Calculated properties

Q: What does PBEsol give for In3PBi2 (space group P4/mmm) (remark: without LO-TO splitting)?
A: The maximum zone-center phonon frequency (no LO-TO splitting) is 123 1/cm.